According to GGA-PBEsol, nitrogen interstitial at the 60-degree dislocation with a 1/2⟨110⟩ Burgers vector in Pt (platinum) (space group No. 225) (Burgers vector 1/2⟨110⟩, line along ⟨110⟩, glide plane (111), one defect per 8.3 Å of line) has a distance between N and its closest neighboring atom in the bulk of 1.91 Å and a Löwdin atomic charge on N (bulk) of -0.60 e.
At the r²SCAN level, As-site N at the 90° B-core Shockley partial in BAs (boron monoarsenide) (space group No. 216) (Burgers vector 1/6⟨112⟩, line along ⟨110⟩, glide plane (111), core structure: glide set, with the double-period reconstruction, one defect per 13.5 Å of line) shows a shortest bond length of N at the dislocation core in the 0 charge state of 1.54 Å, a Loewdin partial charge of the nitrogen atom at the dislocation core, for overall defect charge 0 of -0.41 e, a distance r from the core center, most stable site, charge state 0 of 2.6 Å and an excess Voronoi volume, in the undecorated dislocation core, of the lowest-energy site for defect charge 0 of -1.4 %.